* amorphous gallium zinc oxide with an atomic Ga:Zn ratio of 1:1, O atom (bonded to 1 Ga and 3 Zn; 2.75 Å from the defect) at an O vacancy with one H 2.2 Å away (charge -1; as H on metal; the missing O was bonded to 1 Ga and 3 Zn; the metals nearest to the vacant site are Ga at 1.5 Å, Zn at 1.7 Å, Zn at 1.8 Å, Zn at 2.0 Å and Ga at 3.3 Å): HSE06 on r²SCAN geometries (remark: such values missed their lab check; a learned potential made the glass; metals trap two of the electrons) ¹⁷O quadrupole coupling constant (C_Q) 2.23 MHz
* AlN, beryllium-for-aluminum substitution next to a hafnium-for-aluminum substitution (BeAl–HfAl), global-minimum configuration found for each charge state: HSE06 (remark: not checked against measurements) relaxation volume in charge state 0 3.0 Å^3, rate of change of formation energy with (001) in-plane biaxial tensile strain at charge 0 -140 meV/%, dE_f/dε for uniaxial stress ∥ [100] (ε > 0 in tension, q = 0, min. over orientations) -51 meV/%, strain derivative of the defect formation energy for uniaxial stress along [100] (tensile strain positive), charge state 0, maximum over defect orientations -48 meV/%
* the reaction MoI4* + Al* → MoI3* + AlI* on Mo(110) precovered with 14.3 Al per nm², 1.12 nm² cell: harmonic transition-state theory on r²SCAN+rVV10//rev-vdW-DF2 (remark: the same calculation in rev-vdW-DF2 missed its lab check on clean surfaces' barriers; may be too fast, as any rise to the separated fragments isn't counted) common logarithm of the rate constant of the forward reaction in s⁻¹ per site, at 200 °C and unit coverages 4.6, common logarithm of the rate constant of the forward reaction in s⁻¹ per site, at 300 °C and unit coverages 6.0, common logarithm of the rate constant of the forward reaction in s⁻¹ per site, at 400 °C and unit coverages 7.0
* loss of one H from BHOC(CF$_3$)(CHC(CF$_3$)(O))* to form BOC(CF$_3$)(CHC(CF$_3$)(O))* and H* on rhodium (100): rev-vdW-DF2 (remark: this method missed its lab check) forward activation barrier from the adsorbed reactant 0.25 eV
* hydroxylated hexagonal La$_2$O$_3$(0001) (10.0 OH nm⁻²), reaction O-H* + O-AlCl2* → (O)2AlCl* + HCl (later ligand exchange; following O-H* + AlCl3 → O-AlCl2* + HCl; the grafted Al is bonded to one O and one OH of the surface), 1.20 nm² surface cell: rev-vdW-DF2//r²SCAN+rVV10 (remark: not checked against measurements; the initial surface has a lower form) overall reaction energy, products separated 1.43 eV
* amorphous oxide with a metal composition of In:Ga:Zn = 1:4:1, O atom (bonded to 1 In and 2 Ga; 3.08 Å from the defect) at an O vacancy holding one H (charge -1; as H on metal; the missing O was bonded to 3 Ga and 1 Zn; nearest metals Ga at 1.5 Å, Ga at 1.8 Å, Zn at 2.2 Å, Ga at 2.4 Å and Zn at 3.4 Å): r2SCAN (remark: such values missed their lab check; a learned potential made the glass; it may ionize in a larger cell; metals trap two of the electrons, and in HSE06 such forms are almost never as stable as charge +1) ¹⁷O quadrupole coupling constant (C_Q) 5.26 MHz, η$_Q$ 0.26
* Fe substitutional at the Hf site of freestanding single-layer 1T-HfS$_2$: dielectric-dependent range-separated hybrid r²SCAN (remark: a charge is only barely stable; such values missed their lab check) E(0/+) - E$_{VBM}$ 0.36 eV, E$_{CBM}$ - E(0/+) 2.70 eV, position of the +1/0 defect transition level relative to E$_{vac}$ -7.14 eV
* monoclinic ZrO$_2$, hafnium-for-zirconium substitution next to a nitrogen-for-oxygen substitution (HfZr–NO), charge -1, on the O site with 4 Zr at 2.15 to 2.27 Å, atom: Hf with 6 O at 2.07 to 2.27 Å and 1 N at 2.18 Å, part of the defect: HSE06 ΔSCF on r²SCAN geometries (remark: such values missed their lab check, which had only other elements; the frozen core may make Hf's shifts 10 to 20% too large) Hf 4f core-level shift with respect to Hf_Zr in the 0 charge state -0.47 eV